Computed values

Task: estimate the r²SCAN+rVV10 result for a Cl atom (in Cl2Hf; bonded to Hf; one of 2 alike) of the adsorbed product of the step O-H* + O-HfCl3* → (O)2HfCl2* + HCl (earlier: HfCl4 binds at O-H and loses Cl as HCl) on surface-hydroxylated (0001) α-Al2O3 (areal density of bridging OH = 15.3 nm⁻²) (at a coverage of 0.73/nm²) (remark: the product may have lower forms).
Answer: d_Cl-Hf 2.48 angstrom and height relative to the topmost heavy atom of the surface before adsorption 2.8 angstrom

Task: estimate the DFT-r2SCAN result for an In atom (neighbours O at 2.11, 2.11, 2.15, 2.21 and 2.55 Å; H at 1.79 Å; nearest metal Ga at 3.10 Å; 1.79 Å from the defect) at interstitial H (charge -1; as H on metal; nearest metals In at 1.8 Å, In at 1.8 Å, Ga at 3.0 Å, Ga at 3.1 Å and In at 3.3 Å) in In-Ga-O in the amorphous phase (In:Ga at. ratio 2:1) (remark: such values missed their lab check, which had only other elements; a learned potential made the glass; usually not the lowest form at this charge).
Answer: quadrupole coupling constant C_Q of ¹¹⁵In 296 MHz and η (EFG) 0.60

Task: estimate the PBEsol on HSE06 geometries result for Sn-site Ag in rutile SnO2 (charge 0, spin 1/2, about C2h symmetry, nucleus: Ag with 6 O at 2.02 to 2.17 Å, part of the defect and with the most spin).
Answer: net spin within the atom's Voronoi cell 0.322 electrons

Q: What does LAK with a full core hole on r²SCAN geometries give for an O atom (neighbours Ga at 1.88 Å (which has 4 O), Ga at 1.95 Å (3 O), Zn at 2.01 Å (5 O), In at 2.32 Å (5 O); 2.52 Å from the defect) at an O vacancy (charge 0; the missing O was bonded to 2 In, 1 Ga and 1 Zn; nearest metals Zn at 1.5 Å, Ga at 1.7 Å, In at 2.2 Å, In at 2.7 Å and In at 3.2 Å) in a-In–Ga–Zn–O with cation ratio In:Ga:Zn = 3:2:1 (broadening width 1 eV, energies corrected to reproduce the experimental peak in ZnO) (remark: not checked against measurements; a learned potential made the glass)?
A: The O K-edge absorption intensity at the top of peak 1 of 2 (as a cross section) is 1.15 Mb and the σ_abs at O K-edge peak 2 of 2 is 0.65 Mb.